Computed values

With r2SCAN, we obtain for orthorhombic PdCuAg₁₄ (space group Amm2, #38) a nearest neighbours (Cu–Ag) of 2.82 Å, a nearest neighbours (Pd–Ag) of 2.83 Å and a nearest neighbours (Ag–Ag) of 2.84 Å.
With r2SCAN+rVV10, we obtain for monoclinic CaGd₂Te₄ (space group P2/m, #10) a nearest neighbours (Gd–Te) of 3.05 Å and a nearest neighbours (Ca–Te) of 3.12 Å.
With r2SCAN, we obtain for Li4NBr (space group R-3m) a nearest neighbours (Li–N) of 1.90 Å and a nearest neighbours (Li–Br) of 2.63 Å.
With r2SCAN, we obtain for Hf3CoIn (space group P21/m) a nearest neighbours (Hf–Co) of 2.56 Å and a nearest neighbours (Hf–In) of 3.02 Å.
Calculations on monoclinic La₂OI₃ (space group C2/m, #12) with r2SCAN+rVV10 yield a nearest neighbours (La–O) of 2.41 Å and a nearest neighbours (La–I) of 3.24 Å.
Calculations on monoclinic Pr₃Si₂O₈Cl (space group C2/c, #15) with r2SCAN yield a nearest neighbours (Si–O) of 1.62 Å, a nearest neighbours (Pr–O) of 2.45 Å and a nearest neighbours (Pr–Cl) of 2.89 Å.
Calculations on orthorhombic Sr₃BiO₃Cl₃ (space group Pnma, #62) with r2SCAN yield a nearest neighbours (Bi–O) of 2.07 Å, a nearest neighbours (Sr–O) of 2.42 Å and a nearest neighbours (Sr–Cl) of 2.91 Å.
With r2SCAN+rVV10, we obtain for cubic ordered CsSr₀.₅Ca₀.₅I₃ (space group Fm3̄m, #225) a nearest neighbours (Ca–I) of 3.05 Å, a nearest neighbours (Sr–I) of 3.18 Å and a nearest neighbours (Cs–I) of 4.41 Å.
With r2SCAN+rVV10, we obtain for monoclinic Ba₂HgO₂Br₂ (space group C2/m, #12) a nearest neighbours (Hg–O) of 1.99 Å, a nearest neighbours (Ba–O) of 2.57 Å and a nearest neighbours (Hg–Br) of 3.39 Å.
With r2SCAN, we obtain for tetragonal Ca₅Au₂Cd (space group I4/mcm, #140) a nearest neighbours (Au–Au) of 2.97 Å, a nearest neighbours (Ca–Au) of 3.08 Å and a nearest neighbours (Ca–Cd) of 3.40 Å.
With r2SCAN, we obtain for rhombohedral CaCu₄Ge₂ (space group R3̄m, #166) a nearest neighbours (Cu–Ge) of 2.43 Å, a nearest neighbours (Cu–Cu) of 2.47 Å and a nearest neighbours (Ca–Ge) of 3.07 Å.
With r2SCAN, we obtain for Mg2Ru2Si (space group P4/mbm) a nearest neighbours (Ru–Si) of 2.35 Å and a nearest neighbours (Mg–Ru) of 2.70 Å.
With r2SCAN, we obtain for YMg4Pd2 (space group P42/mnm) a nearest neighbours (Mg–Pd) of 2.68 Å and a nearest neighbours (Y–Pd) of 2.98 Å.
Calculations on hexagonal LaMg₃Pd₂ (space group P6/mmm, #191) with r2SCAN yield a nearest neighbours (Mg–Pd) of 2.74 Å and a nearest neighbours (La–Pd) of 3.38 Å.
With r2SCAN+rVV10, we obtain for triclinic CsCrNpS₄ (space group P1̄, #2) a nearest neighbours (Cr–S) of 2.17 Å, a nearest neighbours (Np–S) of 2.79 Å and a nearest neighbours (Cs–S) of 3.41 Å.
Calculations on rhombohedral ordered Ba₀.₆Sr₀.₄ (space group R3̄m, #166) with r2SCAN yield a nearest neighbours (Ba–Sr) of 4.44 Å.
Calculations on Ba3P3O10Br (space group P212121) with r2SCAN yield a nearest neighbours (P–O) of 1.50 Å, a nearest neighbours (Ba–O) of 2.67 Å and a nearest neighbours (Ba–Br) of 3.21 Å.
With r2SCAN+U, we obtain for monoclinic RbNpSn₂Br₈ (space group P2/m, #10) a nearest neighbours (Sn–Br) of 2.90 Å, a nearest neighbours (Np–Br) of 2.91 Å and a nearest neighbours (Rb–Br) of 3.31 Å.
Calculations on orthorhombic Y₅Co₂Al₂ (space group Pbam, #55) with r2SCAN yield a nearest neighbours (Co–Co) of 2.30 Å, a nearest neighbours (Co–Al) of 2.67 Å and a nearest neighbours (Y–Co) of 2.79 Å.
With r2SCAN+U, we obtain for monoclinic Cs₃LiFeO₄ (space group Cc, #9) a nearest neighbours (Fe–O) of 1.80 Å, a nearest neighbours (Li–O) of 1.96 Å and a nearest neighbours (Cs–O) of 2.83 Å.
With r2SCAN, we obtain for tetragonal Ba₂MgZn₄Ga₃ (space group P4̄m2, #115) a nearest neighbours (Zn–Ga) of 2.64 Å, a nearest neighbours (Mg–Zn) of 2.72 Å and a nearest neighbours (Ba–Ga) of 3.45 Å.
Calculations on tetragonal Sc₂Ru₅InSi₂ (space group P4/mbm, #127) with r2SCAN yield a nearest neighbours (Ru–Si) of 2.32 Å, a nearest neighbours (Ru–In) of 2.72 Å and a nearest neighbours (Sc–Si) of 2.78 Å.
Calculations on monoclinic La₃Pd₄Ga₂ (space group C2/m, #12) with r2SCAN yield a nearest neighbours (Pd–Ga) of 2.53 Å and a nearest neighbours (La–Pd) of 3.05 Å.
With r2SCAN+rVV10, we obtain for monoclinic K₃SnSe₃ (space group P2₁/c, #14) a nearest neighbours (Sn–Se) of 2.53 Å and a nearest neighbours (K–Se) of 3.24 Å.
With r2SCAN+rVV10, we obtain for orthorhombic CuGeO₃ a nearest neighbours (Ge–O) of 1.75 Å and a nearest neighbours (Cu–O) of 1.93 Å.
Calculations on monoclinic C₄H₁₆Cl₂N₂O₁₀ (space group P2₁/c, #14) with r2SCAN+rVV10 yield a nearest neighbours (H–O) of 0.97 Å, a nearest neighbours (H–N) of 1.03 Å, a nearest neighbours (C–H) of 1.09 Å and a nearest neighbours (O–Cl) of 1.44 Å.
Calculations on rhombohedral TlAgCa₂Cl₆ (space group R3, #146) with r2SCAN+rVV10 yield a nearest neighbours (Ca–Cl) of 2.69 Å, a nearest neighbours (Ag–Cl) of 2.73 Å and a nearest neighbours (Tl–Cl) of 3.05 Å.
Calculations on PbGdAgSe3 (space group P21/m) with r2SCAN+rVV10 yield a nearest neighbours (Ag–Se) of 2.62 Å, a nearest neighbours (Gd–Se) of 2.87 Å and a nearest neighbours (Pb–Se) of 3.10 Å.
With r2SCAN+U, we obtain for rhombohedral NaLi₂UCl₆ (space group R3, #146) a nearest neighbours (Li–Cl) of 2.49 Å, a nearest neighbours (Na–Cl) of 2.77 Å and a nearest neighbours (U–Cl) of 2.77 Å.
With r2SCAN+U+rVV10, we obtain for V6O5F19 (space group Cm) a nearest neighbours (V–O) of 1.59 Å and a nearest neighbours (V–F) of 1.73 Å.
With r2SCAN+rVV10, we obtain for orthorhombic Cs₂Ag₂VTe₄ (space group C222, #21) a nearest neighbours (V–Te) of 2.60 Å, a nearest neighbours (Ag–Te) of 2.78 Å and a nearest neighbours (Cs–Te) of 3.81 Å.
Calculations on trigonal SrRuSbO₆ (space group P312, #149) with r2SCAN yield a nearest neighbours (Ru–O) of 1.96 Å, a nearest neighbours (Sb–O) of 1.99 Å and a nearest neighbours (Sr–O) of 2.54 Å.